Compound; Method; Remark; E° vs SHE [V]
aqueous half-reaction [GeF(OH)3(H2O)] + 2 H⁺ + 2 e⁻ ⇌ [GeF(OH)(H2O)2] + H2O; LC-ωPBE-D3(BJ)/SMD//B3LYP-D4 with no outer waters; "the same calculation in ωB97M-V/SMD missed its lab check; the method's mean absolute error on like measurements is 0.44 V"; -0.33